1. TiNbRu2 (Fm-3m, no. 225), Ag_Ru center, substituted fraction x = 1/16: r2SCAN (remark: doubtful) D(E) averaged from about 0.4 eV below to about 0.4 eV above EF 0.744 states/eV per atom
2. Cu2As (P4/nmm, no. 129): r²SCAN+rVV10 D(E) averaged from about 0.2 eV below to about 0.2 eV above EF 0.312 states/eV per atom
3. ScAl4GaN6 (Cm, no. 8): r2SCAN calculated energy gap 2.71 eV
4. SiGe (Imm2), under -1.2% of biaxial strain in the (110) plane: PBE0@PBE calculated maximum bandgap in the neighbourhood of the Fermi energy 1.576 eV, calculated HOMO-LUMO energy gap ΔEHL 1.576 eV [observed: Si0.5Ge0.5 (alloy, amorphous): optical gap 1.43 eV (film, hydrogenated a-Si,Ge:H, about 50 at.% Ge, magnetron sputtered, Tauc plot)]
5. Mg2Ge3O8, thin (100)-oriented layer, ~10 Å thick, indexed on the ordered crystal's axes: LDA (remark: doubtful: the cell isn't fully relaxed) electron affinity (EA) 2.54 eV
6. Hf5Zr2N7 (Immm, no. 71): r2SCAN (remark: doubtful: it includes the strain energy of another functional's geometry) ΔEf -1.99 eV atom⁻¹
7. ZrTiO4 (P2/c, no. 13), V_Zr^0 center, supercell size: 36 atoms, reference: pure elements: PBE (remark: doubtful: it includes the strain energy of another functional's geometry) energy of formation 14.74 eV
8. WSeS, As_Se center in a sheet, 25% As substitution: LAK (remark: doubtful) workfunction 5.47 eV
9. anatase-type ZrO2 (I41/amd, no. 141), (001) surface plane, 8.0 Å slab: PBEsol mean nearest-neighbour (NN) spacing 2.066 Å, geometric slab thickness excluding atomic radii 6.321 Å, minimum interatomic distance 2.060 Å
10. HfZr3Si3Ge (Pm, no. 6): PET-OMAD-S (machine-learned potential) Voigt–Reuss–Hill shear modulus 84.12 GPa, isotropic Young's modulus in the Voigt–Reuss–Hill (VRH) scheme 208.7 GPa, Γ-point frequency of the computational cell's topmost phonon branch 387.9 cm⁻¹, Poisson's ratio νH in the Hill approximation 0.240, longitudinal sound speed in the polycrystalline material 5.819 km s⁻¹, shear sound speed (polycrystalline) 3.403 km s⁻¹
11. TiSiO4 (Cmmm), (010) surface, 6.2 Å film: PBE ionization energy 7.81 eV
12. NaLi2Sc3N3Cl3 (Cm, no. 8), (010) surface plane, 10.0 Å slab: PET-MAD-S 1.6+D3(BJ) (machine-learned potential) surface formation energy 1.43 J/m2
13. InVC2 (R3m, no. 160), (11-20) surface plane, 10.2 Å slab: HSEsol ionization energy 4.55 eV
14. MoIr (R-3m, no. 166), (10-10) surface plane, 5.5 Å slab: PBEsol workfunction 4.70 eV
15. HfZrSi2O8 (I-4m2, no. 119), Li_i^0 center, supercell size: 36 atoms, reference: pure elements: PBEsol energy of formation 1.41 eV
16. Zn4SO3 (P-43m): PBE calculated density 5.037 g/cc, mean nearest-neighbour (NN) spacing 2.068 Å, a 4.829 Å, average bond length from O to its 4 closest atoms 2.041 Å, average bond length from S to its 4 closest atoms 2.261 Å